DD-RSH-CAM predicts that a Sr atom occupying a Si lattice site in GeSi3 in P-4m2, #115 (at the 2g position of the ordered alloy, a site surrounded by 2 Si and 2 Ge atoms at 2.38 Å on average) (remark: this charge state isn't settled) has a shortest Sr–Si bond length, q = -2 of 2.89 Å and a Sr displacement from the ideal lattice site, charge state -2 of 1.05 Å.